DFT results

wurtzite aluminium nitride in P63mc, no. 186, (11-20) surface plane, 4.7 Å thick layer by GGA-PBEsol -> ionization potential 5.4 eV [experiment: AlN (P63mc): ionisation energy 9.5 eV (air-exposed epitaxial film, unchanged after sputter and anneal, synchrotron ARUPS)]
ordered Hf0.5Ti0.5N in P-3m1, no. 164, (10-10) surface plane, 5.3 Å thick layer by r²SCAN -> work function 4.0 eV
ZrGe5N8 in R-3m, neutral N interstitial, 28-atom cell, from the pure elements by LDA -> formation energy 2.2 eV
InGaAl2As2Sb2 in Fmm2 by PET-OMat-S (machine-learned potential) -> formation energy -0.2 eV per atom
MoSTe in Cm, no. 8, ultrathin sheet, 1 layer thick by LDA (remark: doubtful: it includes the strain energy of another functional's geometry) -> formation energy -0.6 eV per atom
TiSnS4 in Cm, sheet, 1 layer by PBE+D3(BJ) -> ionization potential 6.3 eV
SrCdSnH2 in P3m1, (11-20) surface, 14.2 Å film by RPBE -> ionization potential 3.8 eV
ordered Cd0.4Hg0.6Se0.2Te0.8 in Imm2, no. 44, (100) surface plane, 9.1 Å thick layer by GGA-PBEsol -> mean distance to the nearest neighbour 2.709 Å, distance between the film's outermost nuclei 7.464 Å, shortest distance between two atoms 2.596 Å
lanthanum copper oxysulfide in P4/nmm, no. 129, neutral point defect V_La, vs. pure elements, 32 atoms/cell by GGA-PBEsol -> formation energy 9.5 eV
GeSiO4 in P21 by PBE+D3(BJ) (remark: doubtful: it includes the strain energy of another functional's geometry) -> formation energy -2.2 eV per atom
ordered Mg0.75Zn0.25O in P4/mmm, no. 123, (110) surface plane, 8.5 Å thick layer by GGA-PBEsol -> mean distance to the nearest neighbour 2.097 Å, distance between the film's outermost nuclei 6.502 Å, shortest distance between two atoms 2.078 Å
ditantalum pentoxide in Cmmm, no. 65, (010) surface plane, 6.5 Å thick layer by r²SCAN -> ionization potential 5.9 eV
CdNiCl4 (cadmium nickel chloride) in C2/m, no. 12, ultrathin sheet, 1 layer thick by r²SCAN+rVV10 -> computed band gap 2.6 eV
cubic perovskite barium lead oxide by LDA (remark: doubtful) -> density of states within about 0.4 eV of the Fermi level 0.096 states/eV per atom
AlB2-type hafnium diboride in P6/mmm, no. 191 by rev-vdW-DF2 -> density of states within about 0.4 eV of the Fermi level 0.090 states/eV per atom
magnesium germanium diphosphide in Pna21, no. 33, (010) surface plane, 8.2 Å thick layer by PBE+D3(BJ) -> ionization potential 5.3 eV
α-lithium metagallate in R-3m, no. 166 by WC (remark: doubtful: it includes the strain energy of another functional's geometry) -> formation energy -2.0 eV per atom
Hf-Ag-Zn-Ga compound Hf4AgZnGa6 in C2/m, no. 12 by PW91 -> density of states within about 0.4 eV of the Fermi level 0.497 states/eV per atom
Cu2Al3 in P-3m1 by LDA -> density of states within about 0.2 eV of the Fermi level 0.259 states/eV per atom
Rh3Si2 in P-3m1, neutral Rh vacancy (11-fold site), 30-atom cell, Si-rich by GGA-PBEsol -> formation energy 1.1 eV
Ag-Cd compound Ag3Cd in P63/mmc, no. 194 by RPBE (remark: doubtful) -> density of states within about 0.2 eV of the Fermi level 0.240 states/eV per atom
Mo3S4Te2, neutral point defect V_Mo (next to 3 S and 3 Te) in a sheet, supercell of 27 atoms by GGA-PBEsol (remark: doubtful) -> work function 4.5 eV
C49 titanium disilicide in Cmcm, no. 63, (001) surface plane, 7.2 Å thick layer by LDA -> work function 4.6 eV [experiment: TiSi2 (Fddd): work function 3.95 eV]
ordered In0.5Ga0.5P in P3m1, no. 156 by GGA-PBEsol -> lattice constant a 3.987 Å, lattice constant c 6.587 Å